Simulation summary

## ordered GeS0.6Se0.4 (space group Immm)
PET-MAD-S 1.6 (machine-learned potential) results
lowest optical phonon at the zone centre (negative if imaginary): -148.4 cm⁻¹

## Zr3Co2PdAl3 (space group P-62m)
PET-OMat-S (machine-learned potential) results
lowest optical phonon at the zone centre (negative if imaginary): 116.8 cm⁻¹

## Zr6CBi (space group R-3)
hybrid DFT (HSE06) results
lowest optical phonon at the zone centre (negative if imaginary): 60.95 cm⁻¹

## Ga6S2OSe6 (space group Imm2)
SevenNet-0 (machine-learned potential) results
lowest optical phonon at the zone centre (negative if imaginary): 59.03 cm⁻¹